{"compound": "LaFeC2", "space_group": "Cc, #9", "method": "GGA-PBEsol", "average bond length from La to its 14 closest atoms [Å]": 2.879}